Calculations on SbTe2 (space group P3m1) with r2SCAN+D4 yield a formation energy of -0.09 eV per atom.
Calculations on B2O4Ra (space group R-3) with r2SCAN+rVV10 yield a formation energy of -2.88 eV per atom.
Calculations on EuLa2O2 (space group I4/mmm) with r2SCAN yield a formation energy of -2.42 eV per atom.
With HSE06, we obtain for Sr2BeS3 (space group Pnma) a formation energy of -1.87 eV per atom.
With r2SCAN+D4, we obtain for VSbO4 (space group P-1) a formation energy of -2.09 eV per atom.
With r2SCAN, we obtain for LiAlTa2WO10 (space group P-421m) a formation energy of -2.87 eV per atom.
With r2SCAN0, we obtain for Ba3O19V6 (space group P1) a formation energy of -2.73 eV per atom.
Calculations on BiTa3Te5 (space group Cm) with r2SCAN+D4 yield a formation energy of -0.30 eV per atom.